DFT (r2SCAN) predicts that AgCdGaTe3 (space group Cm, #8) (57% unlike-species pairs, Cm ordering) has a total energy minus that of the Cm configuration in which 71% of pairs are unlike of 2.519 meV atom⁻¹.
TM predicts that AgHgInTe3 (space group Cc, #9) (remark: doubtful: it includes the strain energy of another functional's geometry) has a total energy minus that of the Cm configuration in which 71% of pairs are unlike of -1.589 meV atom⁻¹.
GAM predicts that AgZnAlSe3 (space group Cm, #8) (57% unlike-species pairs, Cm ordering) (remark: doubtful: it includes the strain energy of another functional's geometry) has a total energy minus that of the Cm configuration in which 71% of pairs are unlike of 10.11 meV atom⁻¹.
hybrid DFT (HSE06) predicts that CuGeSiP3 (space group Cm, #8) (57% unlike-species pairs, Cm ordering) (remark: doubtful: it includes the strain energy of another functional's geometry) has a total energy minus that of the Cm configuration in which 71% of pairs are unlike of 57.77 meV atom⁻¹.
rev-vdW-DF2 gives MgAgAlSe3 (space group Cc) (remark: doubtful: it includes the strain energy of another functional's geometry) a total energy minus that of the Cm configuration in which 71% of pairs are unlike of -8.384 meV atom⁻¹.